{"compound": "Ni-Al compound Ni2Al", "space_group": "Fd-3m, no. 227", "system": "at the lattice parameters of Ni2In", "method": "PBEsol+SOC", "magnetic moment per atom [Bohr magnetons per atom]": 0.00}